DFT results

Task: estimate the HSE06-D3(BJ)//r2SCAN+rVV10 result for the reaction Si3H8(g) + H* → SiH3* + Si2H6(g) (exchange with a surface group; the molecule's Si atom gives one of its own H atoms to the leaving group, and takes the surface's) at a surface Si atom that is rebonded to a step on H-covered Si(001)-2×1 with rebonded SB steps (4.73 nm² cell) (remark: not checked against measurements).
Answer: ΔE_ads before reaction (negative if bound) -0.66 eV, reaction energy from separated reactants to separated products -0.31 eV, reaction energy excluding product desorption (separated reactants to adsorbed products) -0.78 eV and desorption energy of the gaseous product 0.46 eV